DFT results

## Si(110) with a single hydrogen atom chemisorbed on each first-layer silicon atom, etch step (*Si)(*SiH)2SiH + HBr(g) → (*Si)(*SiH)SiHBr + *SiH2 (HBr breaking the Si-Si chain bond), 1.25 nm² surface cell
RPBE//r²SCAN+rVV10 results
remark: not checked against measurements
ΔE_ads prior to reaction (< 0 when bound): 0.05 eV
product energy relative to the separated reactants: 0.70 eV

## α-cristobalite SiO2(101) with 4.9 F per nm², ligand transfer F* + In(CH3)3 → CH3* + InF(CH3)2, which hands CH3 to a top Si atom (originally bonded to 3 O and 1 F), 1.63 nm² cell
rev-vdW-DF2//r²SCAN+rVV10 results
remark: not checked against measurements
ΔE_ads before reaction (negative if bound): -0.36 eV
energy change of reaction, separated reactants to products after desorption: -0.05 eV
reaction energy before product desorption, relative to the separated reactants: -0.65 eV
E_des of the gaseous product: 0.60 eV